TaNbMo6 (P4/mmm), (100) biaxial strain, ε = +1%
functional: r2SCAN
electronic density of states near the Fermi level (within about 0.2 eV): 0.470 states/eV per atom
energy relative to the unstrained structure: 3.834 meV per atom
avg. in-plane stress (+ = tension): 3.857 GPa

HfRuRhGa (F-43m), (001)-plane biaxial strain: +4.5%, cell clamped out of plane
functional: r2SCAN
lowest zone-centre optic mode frequency (negative when imaginary): 135.9 cm⁻¹

NiAsSe (Pmn21)
functional: HISS
theoretical VBM–CBM gap: 0.0 eV

Y3Sc2Ga2N7 (I4/mmm), on the lattice of Y3Sc2In2N7
functional: HSE06
theoretical smallest direct gap: 1.138 eV

Sr3GeO5 (P-43m)
functional: rVV10
volume per atom: 17 Å3/atom

La4Pd2Zn2BC (I4/mmm), ε_[100] = -1.2%, uniaxial
functional: PBEsol
electronic density of states near the Fermi level (within about 0.2 eV): 0.668 states/eV per atom
energy relative to the unstrained structure: 0.497 meV per atom
uniaxial tensile stress (negative in compression): -0.556 GPa

Cu4SnPbTe6 (Cm)
functional: PET-OMat-S (machine-learned potential)
lowest zone-centre optic mode frequency (negative when imaginary): 30.31 cm⁻¹

Al2Se5 (I4/m)
functional: r2SCAN
unit-cell parameter a: 7.428 Å
lattice parameter c: 6.403 Å
theoretical density: 4.219 g/cm^3
mean distance to the closest neighbouring atom: 2.453 Å
smallest first-neighbour distance of aluminum: 2.416 Å
longest center-to-vertex distance in the Al coordination polyhedron: 2.416 Å